Simulation summary

We ran rev-vdW-DF2 on an antiparallel bilayer of GaSe-type AlTe on InSe in AbbA BaaB stacking (sites lettered from the bottom, anions in capitals, strained to a common lattice) (remark: not checked against measurements) and found that its valence band maximum relative to the vacuum above is -5.418 eV and its conduction band minimum relative to the vacuum above is -4.439 eV.

We ran r²SCAN+rVV10 on a stack of MoSe2, WSe2 and MoSe2 (bottom to top) in AbA BcB CbC stacking (sites lettered from the bottom, anions in capitals, strained to a common lattice) (remark: not checked against measurements) and found that its valence band maximum relative to the vacuum above (at Γ) is -5.205 eV, its share of the valence band maximum on layer 1 from the bottom is 16 %, its share of the valence band maximum on layer 2 from the bottom is 66 %, its share of the valence band maximum on layer 3 from the bottom is 18 %, its conduction band minimum relative to the vacuum above (at K) is -4.048 eV and its share of the conduction band minimum on layer 1 from the bottom is 100 %.

We ran rev-vdW-DF2 with spin-orbit coupling on a stack of two WSSe monolayers with opposing dipoles (Se-W-S/S-W-Se) in the AbA BcB arrangement (sites lettered from the bottom, anions in capitals) (remark: not checked against measurements) and found that its valence band maximum relative to the vacuum above (at Γ) is -4.764 eV, its share of the valence band maximum on layer 1 from the bottom is 47 %, its share of the valence band maximum on layer 2 from the bottom is 53 %, its conduction band minimum relative to the vacuum above (at 0.55 of the way from Γ to K) is -3.802 eV, its share of the conduction band minimum on layer 1 from the bottom is 65 % and its share of the conduction band minimum on layer 2 from the bottom is 35 %.

When 4L-WS₂ in the AbA-BcB-AbA-BcB configuration (sites lettered from the bottom, anions in capitals) is calculated with LDA (remark: not checked against measurements), the valence band maximum relative to the vacuum above is -5.337 eV and the conduction band minimum relative to the vacuum above is -4.324 eV.

We ran optB86b-vdW on a 4-layer stack of BN in Ab Bc Ca Bc stacking (sites lettered from the bottom, anions in capitals) (remark: not checked against measurements) and found that its valence band maximum relative to the vacuum above is -5.862 eV and its conduction band minimum relative to the vacuum above is -1.704 eV.

When a 4-monolayer MoS₂ film with an AbA BaB AcA CaC layer arrangement (sites lettered from the bottom, anions in capitals) is calculated with r²SCAN+rVV10 (remark: not checked against measurements), the valence band maximum relative to the vacuum above (at Γ) is -5.572 eV, the share of the valence band maximum on layer 1 from the bottom is 6 %, the share of the valence band maximum on layer 2 from the bottom is 34 %, the share of the valence band maximum on layer 3 from the bottom is 47 %, the share of the valence band maximum on layer 4 from the bottom is 13 % and the conduction band minimum relative to the vacuum above (at K) is -4.443 eV.

We ran HSE06 on r²SCAN+rVV10 geometries on a 4-layer stack of InSe in AbbA BccB CbbC BccB stacking (sites lettered from the bottom, anions in capitals) (remark: not checked against measurements) and found that its valence band maximum relative to the vacuum above (at 0.11 of the way from Γ to K) is -5.949 eV, its share of the valence band maximum on layer 1 from the bottom is 16 %, its share of the valence band maximum on layer 2 from the bottom is 36 %, its share of the valence band maximum on layer 3 from the bottom is 34 %, its share of the valence band maximum on layer 4 from the bottom is 14 % and its conduction band minimum relative to the vacuum above (at Γ) is -4.423 eV.

We ran r²SCAN+rVV10 on 4L-WSe₂ in the AbA-BcB-AbA-BcB configuration (sites lettered from the bottom, anions in capitals) (remark: not checked against measurements) and found that its valence band maximum relative to the vacuum above (at Γ) is -5.109 eV, its share of the valence band maximum on layer 1 from the bottom is 11 %, its share of the valence band maximum on layer 2 from the bottom is 43 %, its share of the valence band maximum on layer 3 from the bottom is 37 %, its share of the valence band maximum on layer 4 from the bottom is 9 % and its conduction band minimum relative to the vacuum above (at 0.53 of the way from Γ to K) is -3.813 eV.

When a bilayer of H-MoSTe (S-Mo-Te from the bottom) on WSe2 in AbA BcB stacking (sites lettered from the bottom, anions in capitals, strained to a common lattice) is calculated with optB86b-vdW (remark: not checked against measurements), the valence band maximum relative to the vacuum above is -3.845 eV and the conduction band minimum relative to the vacuum above is -3.472 eV.

When a stack of α-In2Se3-type In2S3 (fourfold side down), α-In2Se3-type In2S3 (fourfold side up) and α-In2Se3-type In2S3 (fourfold side down) (bottom to top) in AbBcA BaCcB CaAbC stacking (sites lettered from the bottom, anions in capitals) is calculated with rev-vdW-DF2 with spin-orbit coupling (remark: not checked against measurements), the valence band maximum relative to the vacuum above (at 0.41 of the way from Γ to K) is -7.060 eV, the share of the valence band maximum on layer 1 from the bottom is 51 %, the share of the valence band maximum on layer 2 from the bottom is 49 %, the share of the valence band maximum on layer 3 from the bottom is 0.00 %, the conduction band minimum relative to the vacuum above (at Γ) is -6.308 eV and the share of the conduction band minimum on layer 1 from the bottom is 14 %.

When a van der Waals stack of two identically oriented H-MoTe₂ monolayers arranged as AbA BcB (at -4% biaxial strain, sites lettered from the bottom, anions in capitals) is calculated with HSE06 on r²SCAN+rVV10 geometries (remark: not checked against measurements), the valence band maximum relative to the vacuum above (at M) is -5.015 eV, the share of the valence band maximum on layer 1 from the bottom is 36 %, the share of the valence band maximum on layer 2 from the bottom is 64 %, the conduction band minimum relative to the vacuum above (at 0.58 of the way from Γ to K) is -3.728 eV, the share of the conduction band minimum on layer 1 from the bottom is 56 % and the share of the conduction band minimum on layer 2 from the bottom is 44 %.

We ran LDA on 3-layer GaS in γ-type (AbbA BccB CaaC) stacking (sites lettered from the bottom, anions in capitals) (remark: not checked against measurements) and found that its valence band maximum relative to the vacuum above is -5.915 eV and its conduction band minimum relative to the vacuum above is -4.193 eV.

We ran LDA on multilayer MoSe₂ with 4 layers in AbA–BcB–CbC–BcB registry (sites lettered from the bottom, anions in capitals) (remark: not checked against measurements) and found that its valence band maximum relative to the vacuum above is -5.208 eV and its conduction band minimum relative to the vacuum above is -4.365 eV.

We ran rev-vdW-DF2 with spin-orbit coupling on a parallel bilayer of HfS2 on H-MoTe2 in AbA BcA stacking (sites lettered from the bottom, anions in capitals, strained to a common lattice) (remark: not checked against measurements; rough, as the gap is nearly or fully closed) and found that its valence band maximum relative to the vacuum above (at K) is -5.350 eV, its share of the valence band maximum on layer 1 from the bottom is 100 %, its share of the valence band maximum on layer 2 from the bottom is 0.00 %, its conduction band minimum relative to the vacuum above (at M) is -5.432 eV, its share of the conduction band minimum on layer 1 from the bottom is 2 % and its share of the conduction band minimum on layer 2 from the bottom is 98 %.

We ran HSE06 on r²SCAN+rVV10 geometries on an antiparallel bilayer of GaS on H-MoTe2 in AbA BaaB stacking (sites lettered from the bottom, anions in capitals, strained to a common lattice) (remark: not checked against measurements) and found that its valence band maximum relative to the vacuum above (at K) is -5.212 eV, its share of the valence band maximum on layer 1 from the bottom is 100 %, its share of the valence band maximum on layer 2 from the bottom is 0.00 %, its conduction band minimum relative to the vacuum above (at K) is -3.746 eV, its share of the conduction band minimum on layer 1 from the bottom is 100 % and its share of the conduction band minimum on layer 2 from the bottom is 0.00 %.

We ran optB86b-vdW on a bilayer of MoSSe (S-Mo-Se from the bottom) on MoSe2 in AbA CaC stacking (sites lettered from the bottom, anions in capitals, strained to a common lattice) (remark: not checked against measurements) and found that its valence band maximum relative to the vacuum above is -4.745 eV and its conduction band minimum relative to the vacuum above is -3.940 eV.